Mo(CO)3(ads) → Mo(CO)2(ads) + CO(ads) on Mo(110) / RPBE//rev-vdW-DF2 / transition-state energy relative to the adsorbed reactant: 0.29 eV